compound & symmetry & method & m*$_{DOS}$,e [m_e] & m*$_{e}$ along the lightest axis [m_e] & m*$_{e}$ along the heaviest axis [m_e] & interband spacing to the next-higher band at the electron band edge [eV] & hole density-of-states effective mass [m_e] & minimum eigenvalue of the hole effective-mass tensor [m_e] \\
\hline
Hg$_{2}$GeO$_{4}$ & #70 & r2SCAN+rVV10 & 0.44 & 0.25 & 0.64 & 3.01 & 4.62 & 2.79 \\
TlInSeS & #194 & r2SCAN+rVV10 & 1.39 & 0.32 & 1.20 & 0.00 & 1.17 & 0.14 \\